Computed values

At the the learned potential PET-OMATPES, at its own relaxed structure and not DFT's level, BiCsO6U in No. 74 shows a volume V after geometry optimisation with a machine-learned force field of 18.79 Å^3/atom, a formation energy from a machine learning potential at its own optimized geometries of -2.211 eV atom⁻¹ and a ML-potential decomposition energy (negative if stable, all structures relaxed with the same potential) of 28 meV/atom.